DFT results

PdIrBaO6 (P312), (11-20) surface plane, 10.5 Å thick by GGA-PBEsol → ⟨d_NN⟩ 1.942 Å, z_max − z_min of the slab's atomic positions 10.62 Å, minimum atomic pair distance r_min 1.722 Å
CoHfSr4O8 (Cmmm) by HISS → computed widest DOS gap near the Fermi level E_F 3.461 eV, computed electronic gap between occupied and empty levels 3.461 eV, largest on-site spin moment 1.087 Bohr magnetons